Calculated properties

According to BLYP, Br substituting for I (site 2 of 2) in a sheet of Bi2SSeI2 (1 in 12) (remark: doubtful) has an E_vac − E_VBM of 5.81 eV. At the PBEsol level, orthorhombic B₄NiZr in Cmmm, orthorhombic shows a heat of formation of -0.63 eV/atom. At the r2SCAN level, tetragonal Mo₄Si₁₀V in I4/mmm, tetragonal shows a DOS within ~0.4 eV of EF of 0.197 states/eV per atom. At the r2SCAN level, the (110) surface of MgTaRuIr in F-43m (15.4 Å film) shows an electron work function of 4.48 eV.